PET-OMat-S (machine-learned potential) predicts that cubic Ba2BiTaO6 [Fm-3m] (-1% uniaxial strain along [001]) has a mean atomic volume of 16.3 Å^3/atom.
GGA-PBE gives Hf$_2$LaKO$_6$ [Amm2, no. 38] a mass density of 7.430 g/cm³, an average nearest-neighbor distance of 2.192 Å, an a of 8.299 Å, a lattice parameter b of 5.811 Å, a unit cell dimension c of 5.848 Å and an average of the 6 shortest interatomic distances from the Hf site of 2.079 Å.